Calculated properties

According to HSE, ordered CaCd0.5Hg0.5Ge (P-4m2) has an electronic density of states near the Fermi level (within about 0.4 eV) of 0.181 states/eV per atom.